Formula; Space group; Method; Formation energy from the elements [eV per atom]
Sr3PdAs2; Pnma; r2SCAN+rVV10; -1.2
Ag8Ga7SbSe8S8; P1; r2SCANh; -0.6
MgZn2Se3; Cc; HSE; -1.0
Gd3B2N4; Immm; r²SCAN; -1.6